| crystal | space group | case | method | remark | result |
|---|---|---|---|---|---|
| W2Mo2S7Se | P3m1 | Te substituting for S (site 2 of 7), 1 in 28 | PBE+D3(BJ) | - | substitution energy E_sub 1.51 eV |
| HfZrTi2NbN5 | Imm2, No. 44 | - | LDA | doubtful: it includes the strain energy of another functional's geometry | alloy formation enthalpy from the Imm2 parent compounds HfTi3NbN5 and HfZr3NbN5 20.69 meV/atom |
| In2GaAl2As5 | R3m | (11-20) surface, 6.2 Å film | PBE+D3(BJ) | - | ionization potential (IP) 5.05 eV |
| Li8H6O6BrCl | Pm, No. 6 | - | PBE | - | ΔH_f -1.62 eV atom⁻¹ |
| In5GaAs6(010) surface | Cm, No. 8 | 19.5 Å slab | PBE | - | mean nearest-neighbour distance 2.598 Å; z_max − z_min of the slab's atomic positions 17.97 Å; closest atom–atom distance 2.499 Å |
| WCu5 | P6322 | (10-10) surface, 11.7 Å film | PBE | - | E_vac − E_F 4.22 eV |
| B2 RuAl | Pm-3m | (110) surface, 10.5 Å film | SevenNet-0 (machine-learned potential) | - | surface energy γ 2.41 J/m² |
| AgNO2 | Imm2, No. 44 | isolated sheet, 5-layer | PBE+D3(BJ) | - | ionization potential (IP) 6.45 eV |
| SnSi3CGe3 | Cm | (010) surface, 11.4 Å film | HSE06 | doubtful | E_vac − E_F 4.44 eV |
| PbFCl-type LaOCl(100) surface | - | 12.4 Å slab | HSE06+D3(BJ)-ATM | - | calculated VBM–CBM gap 5.45 eV |
| pyrite-type PtP2(001) surface | - | 8.6 Å slab | PBE | - | E_vac − E_F 5.21 eV |
| Li3TlSe3 | Pm-3m, No. 221 | - | PBE | - | ΔH_f -0.70 eV atom⁻¹ |